Calculated properties

Compound & Case & Theory & Remark & Core-level Hf 4f7/2 binding-energy shift (relative to the substrate's own line) [eV] \\
\hline
HfO$_2$(-111) (monoclinic, clean surface) & surface Hf atom (bonded to 5 O, and to 2 F of the adsorbate; 0.8 Å below the adsorbate-free surface's top heavy atom) beside reacted WF6 (split into F5W (on Hf and O) and F (on Hf)), adsorption density 0.76 nm⁻² & PBEsol ΔSCF on r²SCAN+rVV10 geometries & its lab check passed, but had no case like this; other products may be lower; less sure for a transition metal in a compound & 0.54 \\